First-principles data

PBEsol run on RbFe2As2 (I4/mmm), (101) face, 10.7 Å film finished: electron work function = 3.96 eV
PBEsol run on Co, thin film exposing the (111) face, about 10 Å thick (remark: doubtful) finished: computed band-gap energy = 0.00 eV
PBEsol run on InMnO3 (P63/mmc) (remark: not the ground state) finished: lattice constant a = 3.360 Å, unit-cell parameter c = 11.75 Å
PBEsol run on Cu3CdAl8 (Cmmm), Cd_Al⁰ center (next to 5 Al, 2 Cd and 2 Cu), 24-atom cell finished: average DOS within approximately ±0.4 eV of the Fermi level = 0.275 states/eV per atom
r²SCAN run on BaSrCaReS6 (I-4) (remark: doubtful: it includes the strain energy of another functional's geometry) finished: E_form = -1.40 eV/atom
HSE03 run on MgZnO2 (R3m), Ni_Zn center, 1 in 7 (remark: doubtful) finished: computed widest gap in the density of states around EF = 2.618 eV [experimental value: Mg0.5Zn0.5O (alloy): band gap 4.5 eV (film, metastable solid solution)]
LDA run on gamma-TiCu, (100) face, 6.3 Å film finished: electron work function = 3.34 eV
PBE run on TiRuAgAl (F-43m), (110) face, 6.6 Å film finished: electron work function = 4.37 eV
PBEsol run on Cd2ZnTe3 (P3m1), In_Zn center, 1 in 4 finished: lattice constant a = 4.546 Å, unit-cell parameter c = 11.06 Å, ⟨d⟩ from the doped site to its 4 NNs = 2.917 Å, volume change per atom = 3.128 %
r²SCAN run on CoPdNi (P3m1), (11-20) surface, 6.5 Å film finished: average DOS within approximately ±0.2 eV of the Fermi level = 0.737 states/eV per atom, DOS spin polarization near EF = -63.60 %, maximum local spin moment = 2.171 μB
PBEsol run on LaInO3 (R-3c) finished: density = 7.186 g cm⁻³, average nearest-neighbour interatomic distance = 2.184 Å, lattice constant a = 5.885 Å, unit-cell parameter c = 13.95 Å, mean interatomic distance between indium and its 6 nearest neighbouring atoms = 2.150 Å
r²SCAN run on Hf2MoWO10 (Pm) (remark: doubtful: the cell and its end members may not have kept one structure) finished: enthalpy of mixing ΔH_mix from the Pmc21 end members HfWO5 and HfMoO5 = 0.866 meV per atom